When a V_Sb^0 center in RbSbS3 (#4) (Sb-rich growth conditions) is calculated with r2SCAN+rVV10, the formation energy is 1.64 eV. When a neutral Ag vacancy in K2AgP (Cmcm) (Ag-rich) is calculated with r2SCAN+rVV10, the formation energy is 1.55 eV. When a neutral Nb vacancy in Ti4NbOs (C2/m) (Nb-rich) is calculated with r²SCAN, the formation energy is 2.97 eV. We ran r2SCAN+U on a neutral W vacancy in Hf3W2(PO4)6 (R3) (W-rich) and found that its formation energy is -0.72 eV. When a neutral Nb vacancy in KYNb6Cl18 (R3) (Nb-rich) is calculated with r2SCAN+rVV10, the formation energy is 4.38 eV. We ran r²SCAN on a V_Ga^0 center in Al13Ga8Mg2Sr8Li8SiN31 (#1) (Ga-rich growth conditions) and found that its formation energy is 2.46 eV. We ran r2SCAN+rVV10 on a V_Cd^0 center in Cd5I8 (#10) (Cd-rich growth conditions) and found that its formation energy is 0.78 eV. When a neutral Ta vacancy in TaRu7 (P-6m2) (Ta-rich) is calculated with r²SCAN, the formation energy is 4.01 eV. When a V_O^0 center in BiBa2O4 (#139) (O-rich growth conditions) is calculated with r²SCAN, the formation energy is 1.85 eV. We ran r2SCAN+rVV10 on a neutral Ag vacancy in chalcopyrite AgInSe2 (I-42d) (Ag-rich) and found that its formation energy is 0.62 eV. We ran r²SCAN on a neutral O vacancy in PbHfO4 (P2/c) (O-rich) and found that its formation energy is 2.54 eV. We ran r2SCAN+D4 on a neutral Se vacancy in GeSe (Pmn21) (Se-rich) and found that its formation energy is 2.34 eV. We ran r²SCAN on a V_O^0 center in Mn13Li8O32 (#155) (O-rich growth conditions) and found that its formation energy is 0.94 eV. We ran r²SCAN on a V_Zn^0 center in α-ZnP2 (Zn-rich growth conditions) and found that its formation energy is 3.46 eV. We ran r²SCAN on a V_B^0 center in EuB2O4 (#56) (B-rich growth conditions) and found that its formation energy is 0.75 eV. We ran r²SCAN on a V_Rh^0 center in CsCl-type RhMg (#221) (Rh-rich growth conditions) and found that its formation energy is 1.25 eV.